Calculated properties

Compound; System; Theory; Average first-shell Al–Cl distance [angstrom]; Mean Al–OH bond distance [angstrom]; Average Al–O distance to the coordinated water molecules [angstrom]; Number of solute–H···OH₂ hydrogen bonds to the outer waters; Number of H-bonds accepted from outer-shell waters
aqueous [AlCl2(OH)(H2O)3] complex; octahedral coordination, spin singlet; B3LYP-D4/C-PCM with 12 explicit outer waters; 2.357; 1.842; 1.961; 6; 6